Simulation summary

- La₃NPBi (P2₁/m, monoclinic): HSE06 average DOS within approximately ±0.4 eV of the Fermi level 0.067 states/eV per atom
- lithium niobium oxide (Li₇NbO₆) (R3, rhombohedral), neutral interstitial Nb, simulation box of 28 atoms: r²SCAN maximum host-atom displacement 0.589 Å
- lithium strontium bismuth oxide (LiSr₄Bi₃O₁₂) (Im3̄m, cubic): PBEsol average volume per atom 14.5 Å³/atom
- Zr4AlN3 (P63/mmc): r²SCAN average DOS within approximately ±0.4 eV of the Fermi level 0.259 states/eV per atom
- Zr₄TiIn₃ intermetallic (I4/mmm, tetragonal), (100) facet, 6.5 Å thick film: r²SCAN mean nearest-neighbor separation 3.014 Å, film thickness (nucleus to nucleus) 4.568 Å, minimum interatomic distance 2.931 Å
- magnesium zirconium titanium oxide (Mg₂ZrTiO₆) (P4mm, tetragonal), Ta substituting for Ti, on 1 of 4 sublattice sites: LDA (remark: doubtful) total spin magnetic moment of the cell 0.111 μB, maximum site-projected spin moment 0.033 μB
- Y₂Pd₃CuGa₄ intermetallic (P4̄m2, tetragonal), neutral Pd vacancy (5-fold site), simulation box of 30 atoms: HSE06 average DOS within approximately ±0.4 eV of the Fermi level 0.462 states/eV per atom
- Cd₄SSe₃ (Amm2, orthorhombic), neutral interstitial S, supercell size: 32 atoms, reference: pure elements: HSE06 (remark: doubtful: it includes the strain energy of another functional's geometry) defect formation enthalpy ΔHf 1.34 eV